Simulation summary

a mean-field microkinetic model on optB88-vdW//rev-vdW-DF2 (worse than guessing on published processes) run on thermal ALD of MoSi2 on Mo/Si-terminated tetragonal MoSi2(110) from Mo(CO)6, then SiCl4, then H2, doses: 10 Pa for 2 s then 100 Pa for 10 s then 100 Pa for 10 s, with 5 s purges (remark: this model missed its lab check; growth from the precursor alone may be false; the model has no sink for the precursor's carbon, so any that stays limits growth; no growth of MoSi2, with solid SiO2 favoured; that may be false, as this functional puts deposition too far uphill) finished: net number of Mo atoms deposited per unit area per cycle at 100 °C = 0.00 atoms/nm², net number of Si atoms deposited per unit area per cycle at 100 °C = 0.00 atoms/nm², net number of Mo atoms deposited per unit area per cycle at 200 °C = 0.14 atoms/nm², net number of Si atoms deposited per unit area per cycle at 200 °C = 0.26 atoms/nm²